DFT results

C6F8O4 (P-1, no. 2), under 4.5 GPa by rVV10 -> lattice parameter along the a axis 4.210 angstrom, c-axis length 9.085 angstrom, ρ 2.686 g cm⁻³, average nearest-neighbour interatomic distance 1.316 angstrom, minimum first-shell distance around C 1.202 angstrom, maximum first-shell C–neighbour separation r_max 1.474 angstrom
As4B3Ga3P2 (P3m1, no. 156) by r²SCAN+D3(BJ) (remark: doubtful: it includes the strain energy of another functional's geometry) -> E_f -0.08 eV/atom